Computed values

Within r²SCAN, Ag2 Cs1 F7 (No. 15) is found to have a theoretical E_gap of 1.48 eV.
Within r²SCAN+U, Co1 O12 Re2 Sr4 (No. 166) is found to have a Co-projected spin moment magnitude from a calculation with spin-orbit coupling of 2.62 μ_B.
Ta3Mn3N (I41md) was studied in r²SCAN, where its nearest-neighbour Ta–N distance equals 2.16 angstrom and its Mn–Mn nearest-neighbor distance equals 2.38 angstrom.
Within r²SCAN, C3 In3 Ta4 Ti2 (No. 15) is found to have a plasma energy ħω_p of 3.40 eV, an rms electron group velocity at EF of 4.76 ×10⁵ m/s, a product of electrical resistivity ρ and carrier mean free path λ of 22.3 ×10⁻¹⁶ Ω m², a ħω_p,min of 2.61 eV, a ħω_p (max) of 3.75 eV and a best-axis ρλ of 19.1 ×10⁻¹⁶ Ω m².
Within r²SCAN, Zr2Pd9Zn (P4/mmm) (remark: metallic, and in good metals electrons carry most of the heat) is found to have a ratio of bulk to shear moduli (K/G) of 2.56, a P-wave velocity VP of 5.00 km/s, a shear wave velocity of 2.53 km/s, a mean sound velocity vm of 2.84 km/s, a characteristic Debye temperature Θ of 339 K and a minimum lattice thermal conductivity κ_min of 0.90 W m⁻¹ K⁻¹.
Within r²SCAN, Ag2 In1 Mg3 (No. 123) is found to have a nearest-neighbour Mg–Ag distance of 2.86 angstrom and a nearest-neighbour Mg–In distance of 3.12 angstrom.
Within r²SCAN, TiNbGa6 (P4/mmm) is found to have an absorption cross section per unit volume of a small sphere in water from 400 to 700 nm of 6.1 μm²/μm³ and an absorption cross section per unit volume of a small sphere in water from 700 to 1350 nm of 3.0 μm²/μm³.
Within r²SCAN+rVV10, As2 Cs2 Cu1 K3 (No. 194) (remark: elastically unstable) is found to have an elastic stiffness constant C11 of 31.0 GPa, an elastic stiffness constant C12 of 14.9 GPa, an elastic stiffness constant C13 of 8.0 GPa, an elastic stiffness constant C33 of 38.6 GPa and an elastic stiffness constant C44 of -2.3 GPa.